crystal  system  functional  remark  segregation energy relative to the same defect in bulk WSi2 (negative = favourable) [eV]
diffusion of the interstitial O along the coincidence interface of tetragonal WSi2(110) with N-terminated TiN(111)  coincidence-site match of 4:9 surface cells, θ = 0.2°, TiN strain 1.2%, 0.4%  RPBE  the same calculation in r2SCAN missed its lab check; an idealized interface; some host atoms leave their sites in the lowest form  -3.79